Computed values

orthorhombic Li2CoN (space group Immm, No. 71) by r2SCAN => E_form -0.36 eV atom⁻¹